DFT results

Sc2Pt2O7 [Fd-3m, cubic], at T = 300 K
functional: r2SCAN meta-GGA
cubic forces at classical thermal displacements percent of harmonic: 12
four phonon percent of heat carrying phonons scattering: 5
tunnelling percent of conductivity: 3